Calculated properties

Pb5SiC2 (R3m, #160)
functional: SG4
density of electronic states g(E) within roughly 0.2 eV on either side of the Fermi level: 0.291 states/eV per atom

Hf2ZrAl3 (Cmmm)
functional: r²SCAN
density of electronic states g(E) within roughly 0.2 eV on either side of the Fermi level: 0.669 states/eV per atom

TaNi6Sn (P4/mmm), on the lattice of TaPt6Sn
functional: BEEF-vdW
density of electronic states g(E) within roughly 0.2 eV on either side of the Fermi level: 0.797 states/eV per atom

MgY2ScO (P4/mmm)
functional: HSE06
V/N: 21 Å^3/atom